Calculated properties

| formula | space group | theory | DOS at E$_F$ with SOC [per eV per atom] |
|---|---|---|---|
| hexagonal Zr$_6$PdBi$_2$ | P-62m, no. 189 | r2SCAN | 0.65 |
| Ag3TeS3 | P21/m | r2SCAN | 0.27 |